Calculated properties

With HISS, we obtain for monoclinic W2Se3Te (Cm) a computed band gap of 1.46 eV. With GGA-PBEsol, we obtain for rhombohedral Ta2Fe3Ni (R-3m) a magnetic moment of 0.49 μB/atom.